DFT results

We ran MACE-MPA-0 (machine-learned potential) on NiCu₂ [Cmcm] and found that its shear modulus (Hill average) is 59.57 GPa, its Young's modulus (Hill average) is 157.8 GPa, its Poisson's ratio (Hill average) is 0.325, its longitudinal speed of sound in a polycrystal is 5.085 km/s, its transverse speed of sound in a polycrystal is 2.591 km/s and its elastic Debye temperature is 382.0 K.